According to B2GP-PLYP-D3(BJ)//ωB97X-D3(BJ), the CF$_3$⁻ + Te(CF$_3$) fragmentation channel in DEA to gaseous Te(CF$_3$)$_2$ (remark: not checked against measurements) has a 0 K thermochemical threshold energy of 0.41 eV.
According to ωB97M-V//ωB97X-D3(BJ), the gas-phase dissociative ionization e⁻ + RhMeCl2 → RhMeCl + Cl⁺ + 2 e⁻ (remark: not checked against measurements; a ground state's spin is unsure) has a 0 K thermochemical threshold energy of 15.85 eV.
According to B2GP-PLYP-D3(BJ)//ωB97X-D3(BJ), the gas-phase ion-pair formation e⁻ + MoF2Cl3 → MoFCl3⁺ + F⁻ + e⁻ (remark: not checked against measurements) has a 0 K thermochemical threshold energy of 9.00 eV.
At the PBE0-D3(BJ)//ωB97X-D3(BJ) level, the gas-phase ion-pair formation e⁻ + NH2Cl → NHCl⁺ + H⁻ + e⁻ (remark: not checked against measurements; a ground state's spin is unsure) shows a 0 K thermochemical threshold energy of 13.53 eV.
At the r²SCAN-D4//ωB97X-D3(BJ) level, the gas-phase dissociative electron attachment e⁻ + TiCl3(NEtMe) → TiCl3⁻ + NEtMe (remark: not checked against measurements) shows a 0 K thermochemical threshold energy of 1.34 eV.
According to B2GP-PLYP-D3(BJ)//ωB97X-D3(BJ), the reaction Ru(CO)$_2$(NH$_3$)(g) + e⁻ → Ru(CO)(NH$_3$)⁻(g) + CO(g) (remark: not checked against measurements; spin-contaminated; an electronic state is unsure) has a 0 K thermochemical threshold energy of 1.72 eV.
According to r²SCAN-D4//ωB97X-D3(BJ), electron-impact ion-pair formation from gas-phase ZnCl(NC$_4$H$_8$) giving Zn(NC$_4$H$_8$)⁺ and Cl⁻ (ligand: pyrrolidino) (remark: not checked against measurements) has a 0 K thermochemical threshold energy of 7.85 eV.
At the B2GP-PLYP-D3(BJ)//ωB97X-D3(BJ) level, the gas-phase dissociative ionization e⁻ + Si(NMe2)(OH) → Si(OH) + NMe2⁺ + 2 e⁻ (remark: not checked against measurements; a ground state's spin is unsure; the ion is taken intact, though it has a lower isomer) shows a 0 K thermochemical threshold energy of 12.82 eV.
At the CCSD(T)//ωB97X-D3(BJ) level, dissociative electron attachment to gas-phase PbI$_3$ yielding PbI$_2$⁻ + I (remark: not checked against measurements) shows a 0 K thermochemical threshold energy of -1.48 eV.
At the ωB97M-V//ωB97X-D3(BJ) level, the gas-phase ion-pair formation e⁻ + GaMe2(NEt2) → GaMe2⁻ + NEt2⁺ (rearranged) + e⁻ (remark: not checked against measurements) shows a 0 K thermochemical threshold energy of 7.48 eV.
According to r²SCAN-D4//ωB97X-D3(BJ), the gas-phase DI process e⁻ + TiCl$_3$(NSi$_2$H$_6$) → 2e⁻ + TiCl$_3$⁺ + NSi$_2$H$_6$ (remark: not checked against measurements) has a 0 K thermochemical threshold energy of 12.49 eV.
According to PBE0-D3(BJ)//ωB97X-D3(BJ), e + CuCl(N$_2$) → Cl + Cu(N$_2$)+ + 2e (dissociative ionization, gas phase) (remark: not checked against measurements) has a 0 K thermochemical threshold energy of 11.60 eV.
At the B2GP-PLYP-D3(BJ)//ωB97X-D3(BJ) level, the gas-phase dissociative electron attachment e⁻ + W(vinyl)F5 → W(vinyl)F4 + F⁻ (remark: not checked against measurements) shows a 0 K thermochemical threshold energy of 0.82 eV.
At the PBE0-D3(BJ)//ωB97X-D3(BJ) level, the gas-phase dissociative electron attachment e⁻ + nPrOH → CH3CH2CH2O⁻ + H (parent molecule: 1-propanol) (remark: not checked against measurements) shows a 0 K thermochemical threshold energy of 2.64 eV.
At the ωB97M-V//ωB97X-D3(BJ) level, the breakup of a free Ta(OH) molecule into atomic tantalum and OH⁻ on electron capture (remark: not checked against measurements; includes a large, rough spin-orbit shift; an atom's spin-orbit lowering may be too small) shows a 0 K thermochemical threshold energy of 2.97 eV.
According to r²SCAN-D4//ωB97X-D3(BJ), the gas-phase dissociative ionization e⁻ + SiCl3(NHMe) → SiCl3⁺ + NHMe + 2 e⁻ (remark: not checked against measurements) has a 0 K thermochemical threshold energy of 12.06 eV.
According to r²SCAN-D4//ωB97X-D3(BJ), the gas-phase dissociative ionization e⁻ + BCl2(StBu) → BCl2⁺ + StBu + 2 e⁻ (remark: not checked against measurements) has a 0 K thermochemical threshold energy of 11.67 eV.
At the B2GP-PLYP-D3(BJ)//ωB97X-D3(BJ) level, the gas-phase DI process e⁻ + Co(CO)$_2$(NO) → 2e⁻ + Co(CO)(NO)⁺ + CO (remark: not checked against measurements) shows a 0 K thermochemical threshold energy of 8.61 eV.
At the r²SCAN-D4//ωB97X-D3(BJ) level, the reaction RuH(CO)$_4$(g) + e⁻ → Ru(CO)$_4$(g) + H⁻(g) (remark: not checked against measurements) shows a 0 K thermochemical threshold energy of 1.68 eV.
At the CCSD(T)//ωB97X-D3(BJ) level, the gas-phase dissociative electron attachment e⁻ + AlMeCl → AlCl⁻ + CH3 (remark: not checked against measurements) shows a 0 K thermochemical threshold energy of 1.27 eV.
At the PBE0-D3(BJ)//ωB97X-D3(BJ) level, the gas-phase dissociative electron attachment e⁻ + LuMe → Lu + CH3⁻ (remark: not checked against measurements; an atom's spin-orbit lowering may be too small) shows a 0 K thermochemical threshold energy of 3.17 eV.
At the r²SCAN-D4//ωB97X-D3(BJ) level, the reaction FeBr$_2$(CO)(g) + e⁻ → FeBr$_2$⁻(g) + CO(g) (remark: not checked against measurements) shows a 0 K thermochemical threshold energy of -1.38 eV.
At the B2GP-PLYP-D3(BJ)//ωB97X-D3(BJ) level, the gas-phase dissociative ionization e⁻ + Ta(NtBu) → Ta + NtBu⁺ (rearranged) + 2 e⁻ (remark: not checked against measurements; an atom's spin-orbit lowering may be too small) shows a 0 K thermochemical threshold energy of 12.04 eV.
At the B2GP-PLYP-D3(BJ)//ωB97X-D3(BJ) level, the gas-phase dissociative electron attachment e⁻ + Zr(vinyl)(OMe)3 → Zr(vinyl)(OMe)2 + OCH3⁻ (remark: not checked against measurements) shows a 0 K thermochemical threshold energy of 3.53 eV.
At the r²SCAN-D4//ωB97X-D3(BJ) level, the gas-phase dissociative ionization e⁻ + RuCpH(CO) → RuCpH + CO⁺ + 2 e⁻ (remark: not checked against measurements) shows a 0 K thermochemical threshold energy of 16.37 eV.
At the PBE0-D3(BJ)//ωB97X-D3(BJ) level, the gas-phase dissociative electron attachment e⁻ + WO2(NMe2) → WO2 + NMe2⁻ (remark: not checked against measurements) shows a 0 K thermochemical threshold energy of 3.90 eV.
At the r²SCAN-D4//ωB97X-D3(BJ) level, e + C$_2$HF$_5$ → F + CHF$_2$CF$_2$+ + 2e (dissociative ionization, gas phase) (parent molecule: pentafluoroethane) shows a 0 K thermochemical threshold energy of 14.20 eV.
According to B2GP-PLYP-D3(BJ)//ωB97X-D3(BJ), the gas-phase dissociative electron attachment e⁻ + Rh(NH2)(chd) → Rh(NH2)⁻ + chd (chd: 1,3-cyclohexadiene) (remark: not checked against measurements) has a 0 K thermochemical threshold energy of 2.76 eV.
According to PBE0-D3(BJ)//ωB97X-D3(BJ), e + WF$_2$(OH) → F + WF(OH)+ + 2e (dissociative ionization, gas phase) (remark: not checked against measurements; a ground state's spin is unsure) has a 0 K thermochemical threshold energy of 12.95 eV.
At the r²SCAN-D4//ωB97X-D3(BJ) level, the gas-phase dissociative ionization e⁻ + MoO2(NMe2) → MoO2⁺ + NMe2 + 2 e⁻ (remark: not checked against measurements) shows a 0 K thermochemical threshold energy of 12.42 eV.
According to r²SCAN-D4//ωB97X-D3(BJ), e + SiH$_2$(OH$_2$) → H + SiH(OH$_2$)+ + 2e (dissociative ionization, gas phase) (remark: not checked against measurements) has a 0 K thermochemical threshold energy of 9.76 eV.
At the r²SCAN-D4//ωB97X-D3(BJ) level, the gas-phase dissociative electron attachment e⁻ + MoCp(allyl)(CO) → MoCp(allyl)⁻ + CO (remark: not checked against measurements; a ground state's spin is unsure) shows a 0 K thermochemical threshold energy of 1.37 eV.